First-principles data

Task: estimate the r2SCAN ΔSCF on r2SCAN+rVV10 geometries result for an O atom (bonded to C) of intact adsorbed CO2 on amorphous HfO2 with 6.7 F per nm² (coverage 0.84 per nm²) (remark: not checked against measurements; one small patch, and a learned potential made the glass; the surface is metastable, as it has a lower form; a bond of the surface opens).
Answer: initial-state term of ΔEB(O 1s) relative to O attached to C in CO2 gas 1.24 eV

Q: What does r2SCAN ΔSCF on r2SCAN+rVV10 geometries give for a surface O atom (bonded to 3 La, and to Al of the adsorbate; 0.3 Å below the adsorbate-free surface's top heavy atom) beside the adsorbed product of the step O-H* + AlMe3 → O-AlMe2* + CH4 on hydroxylated (0001) surface of hexagonal La2O3 with 10.0 OH groups per nm² (surface coverage 0.83 nm⁻²) (remark: its lab check passed, but had no case like this; one of several forms of this termination; the surface is metastable, as it has a lower form; the substrate's O line converged slowly; the product may have lower forms)?
A: The initial-state term of ΔEB(O 1s) relative to the substrate line is -0.14 eV.